Calculated properties

| crystal | theory | q_Nb (Hirshfeld, product 1) [e] | r(H–Cl) for the bond formed in the second product [angstrom] | H–Cl Mayer bond order in the second product (new bond) |
|---|---|---|---|---|
| NbCl$_{4}$ + HCl abstraction channel of the gas-phase H + NbCl$_{5}$ reaction | ωB97X-D3(BJ) | 0.67 | 1.28 | 0.99 |